Simulation summary

When palladium incorporated on the zinc sublattice in Zn$_2$SnO$_4$ (P4$_1$22, tetragonal) (on the 4a site with 6 O neighbours at a mean 2.13 Å) is calculated with r2SCAN, the Bader charge of the Pd atom (defect charge +2) is 1.47 e, the Bader charge of the Pd atom (defect charge +1) is 1.23 e and the Bader charge of the Pd atom (defect charge 0) is 0.88 e.
When Pd on Al's site in Al2SbAs (P-4m2) (an ordered alloy) is calculated with r²SCAN+rVV10, the Bader charge of the Pd atom (defect charge +1) is -0.20 e and the Bader charge of the Pd atom (defect charge 0) is -0.23 e.
We ran r2SCAN on Pd on Hf's site in HfZrO4 (Cmmm) (remark: this charge state isn't settled) and found that its Bader charge of the Pd atom (defect charge +2) is 1.52 e.